## ScAsSeTe2 (R-3m, No. 166), lattice parameters set to ScSbSeTe2 values
rev-vdW-DF2 results
theoretical smallest direct gap: 0.570 eV

## AgPbSeF (P4/nmm, No. 129)
SCAN results
theoretical smallest direct gap: 1.826 eV

## Sb2S7 (P-1, No. 2), ε_biax = -1% in the (001) plane
HSE06+D3(BJ) results
theoretical smallest direct gap: 1.958 eV

## InGaAl8As4Sb6 (Pm)
GGA-PBEsol results
remark: doubtful: the gap is so narrow that the bands may be crossed or inverted
theoretical smallest direct gap: 0.019 eV

## Si3C4 (C2/m, No. 12), [100], [010] shear strain component = +4.5%
r²SCAN results
theoretical smallest direct gap: 1.691 eV

## Sc2Te3 (Fddd, No. 70)
SCAN0 results
theoretical smallest direct gap: 1.503 eV

## C16H10ZnN4S4 (C2, No. 5), ε_biax = -1% in the (010) plane
HSE06+D3(BJ) results
theoretical smallest direct gap: 3.684 eV
hole mass (harmonic mean over directions): 3.618 m_e

## As2SSe2 (C2/m), at 0.5 GPa
LDA results
theoretical smallest direct gap: 0.645 eV

## ilmenite-type ZnTiO3 (R-3, No. 148)
r²SCANh results
theoretical smallest direct gap: 4.454 eV
experimental value: band gap 3.1 eV

## Sr2ScAuO6 (Fm-3m, No. 225)
QSGW results
theoretical smallest direct gap: 4.323 eV

## hafnon (HfSiO4), ε_biax = +1% in the (001) plane
RS-DDH results
theoretical smallest direct gap: 8.316 eV

## Rb2LiPF6 (Fm-3m)
MS2 results
theoretical smallest direct gap: 4.444 eV

## Cs2HfBr5I (I4mm, No. 107), (110) biaxial strain, ε∥ = +2%, ε⊥ = 0
HSE06 results
theoretical smallest direct gap: 3.965 eV
hole mass (harmonic mean over directions): 1.141 m_e
energy relative to the unstrained cell: 1.366 meV/atom
mean in-plane stress, positive in tension: 0.301 GPa

## rhombohedral AgBiSe2 (R-3m, No. 166)
HSE06 results
theoretical smallest direct gap: 1.418 eV

## BaSn2 (Pnma)
HSE06 results
remark: doubtful
theoretical smallest direct gap: 0.612 eV

## InAl3P4 (P-4m2, No. 115)
HSE06 results
theoretical smallest direct gap: 2.284 eV

## C4H6I2N2Zn (Cmcm, No. 63), pressure: 1 GPa
HSE06+D3(BJ) results
theoretical smallest direct gap: 4.958 eV

## C2H12Ga2N2 (P21/c), at 0.5 GPa
r²SCAN+D4 results
theoretical smallest direct gap: 5.214 eV

## Mg3BN3 (P4/mmm, No. 123), (001) biaxial strain, ε∥ = +2%, ε⊥ = 0
HSE12s results
theoretical smallest direct gap: 1.490 eV
median energy of the optical transitions: 9.101 eV

## Al7GaP2As6 (Pmm2)
r²SCAN-L results
theoretical smallest direct gap: 1.677 eV

## KHgCl3 (Pm-3m, No. 221)
HSE12s results
remark: doubtful
theoretical smallest direct gap: 2.397 eV

## Mg2CdZn2Se5 (I-4m2, No. 119)
HSE06 results
theoretical smallest direct gap: 2.571 eV

## C5H10N2O7P2 (P-1, No. 2)
r²SCAN+D4 results
theoretical smallest direct gap: 5.028 eV

## Mg3Zn2S2Te3 (Imm2, No. 44)
HSE06 results
theoretical smallest direct gap: 2.428 eV